DFT results

Formula; Symmetry; Method; net magnetization [μB per atom]
In17NbSb6S36; #6; HSEsol; 0.03